Computed values

According to HSE, Y₄AgS₂ (Cmcm) has a calculated band gap of 0.0 eV.

At the r²SCAN level, Ir₆ZnAl₅ (Cmmm) shows a calculated band gap of 0.0 eV.

At the r²SCAN+U level, K₂Li₃FeO₄ (P2₁/c) shows a volume of 12 Å³ per atom.

According to r²SCAN+U, CaLaMnSbO₆ (Pc) has a volume of 13 Å³ per atom.

According to r²SCAN, Pd3Au2 (P21/m) (remark: the magnetic order is undecided) has a largest atomic moment of 0.16 μB, a magnetisation of 0.06 T, a size of the spin polarisation at Fermi level of 56 % and a lead of parallel spins over the best other order of 1 meV per magnetic atom.

At the r²SCAN level, KCuZrSe₃ (0 1 1) (Cmcm) shows a surface energy of 0.4 J/m².

At the r²SCAN level, Mn3Fe4 (I4/mmm) shows an elongation of the equilibrium shape of 1, a flatness of the equilibrium shape of 1.02, a share of the equilibrium shape on its main form of face of 21 %, a mean surface energy of the equilibrium shape of 2.043 J/m², a formation energy of a 5 nm particle of 0.265 eV per atom and a sphericity of the equilibrium shape of 0.95.

At the r²SCAN level, ScZr₃₀Sn₁₈Si₅ (R3̄m) shows a density of 7.25 g/cm³, an energy above competing phases of 33 meV/atom, a cohesive energy of 5.47 eV/atom and a states at Fermi level of 0.60 per eV per atom.

According to HSE, Zr₈Mo₁₅TeO₆₄ (Cm) has a calculated band gap of 4.2 eV.

At the r²SCAN+U, scaled to measurement level, orthorhombic CaZrO3 (Pnma) shows an energy of Mn²⁺'s emission from r2SCAN+U of 2.00 eV.

According to r²SCAN, HoRh₂Ge₂ (1 0 5) (I4/mmm) has a work function of 4.0 eV.

According to r²SCAN+rVV10, Mo₅As₄ (I4/m) has a volume of 17 Å³ per atom.